Within ωB97X-D3(BJ), the transition state of the gas-phase abstraction reaction between Nb(CH3O)5 and NH2 to give Nb(CH3O)4(HCHO) and NH3 (doublet path) is found to have an absolute value of the imaginary frequency of 875 cm⁻¹, a Nb–N bond length (additional bond between the reactants) of 2.35 angstrom, a MBO(Nb–N) for the additional bond between reactants 1 and 2 of 0.37, a Hirshfeld fragment charge (first reactant) of -0.09 e and a net spin population (α − β) on the first reactant moiety of 0.38.